Simulation summary

We ran HLE17 on PSbSr3 (#59) and found that its calculated bandgap energy is 1.40 eV.
When iron at the indium position (FeIn) (site 2 of 2) in indium antimonide-IV (#63) (1-in-12 replacement) is calculated with PBEsol+DMFT, the highest long-lived on-site d-electron moment in the paramagnetic (PM) phase is 2.554 Bohr magnetons and the largest unscreened (instantaneous) d-shell local moment is 2.747 Bohr magnetons.
When PdPt6Sn (#123) is calculated with rev-vdW-DF2, the density of states N(E) averaged over approximately E_F ± 0.4 eV is 1.016 states/eV per atom.
We ran vdW-DF-C09 on CsSb2TlZn2 (#164) and found that its calculated widest gap in the density of states around E_F is 0.528 eV and its calculated energy gap between occupied and unoccupied states is 0.528 eV.
We ran DFT-HSE06 on palladium at the silicon position (PdSi) in FeSi-type ruthenium monosilicide (#198) (1-in-16 replacement) (remark: doubtful: it includes the strain energy of another functional's geometry) and found that its energy of substitution is 3.77 eV.
We ran rVV10 on Al substituting for Sn (2-fold site) in Sn2InSbSe5 (P21) (1 in 8) (remark: doubtful) and found that its energy of substitution is 0.19 eV.
When oxygen at the nitrogen position (ON) (site 2 of 4) in InN7Sc6 (#139) (14.3% O-doped) is calculated with DFT-r2SCAN, the a-axis length is 3.186 Å, the c-axis length is 31.77 Å, the average bond length at the dopant site (6 nearest neighbors) is 2.273 Å and the relative variation of the volume per atom is -0.447 %.
When I5In4Rb (#87) is calculated with PET-OMAD-S (machine-learned potential), the volume per atom is 40.9 Å³ per atom.
When NaPS3 (#11) is calculated with DFT-HSE06, the calculated widest gap in the density of states around E_F is 3.222 eV and the calculated energy gap between occupied and unoccupied states is 3.222 eV.
We ran WC on a (1 1 1)-oriented pyrite-type rhodium dioxide surface (8.3 Å thick) and found that its work function φ is 6.58 eV.
We ran BLYP on a neutral aluminum vacancy (VAl) (site 1 of 6) in Al6As2P3Sb (#8) (36-atom cell, μ_i = μ_i(pure element)) (remark: doubtful: it includes the strain energy of another functional's geometry) and found that its formation energy is 3.24 eV.
When Co substituting for Ni (site 1 of 3) in Ni7Ge (P-6m2) (7.14% Co) is calculated with DFT-HSE06 (remark: doubtful: the cell isn't fully relaxed), the density of states N(E) averaged over approximately E_F ± 0.4 eV is 0.296 states/eV per atom, the spin polarisation in the vicinity of the Fermi level is -28.39 %, the M_tot per cell is 11.31 Bohr magnetons and the largest on-site spin moment is 2.149 Bohr magnetons.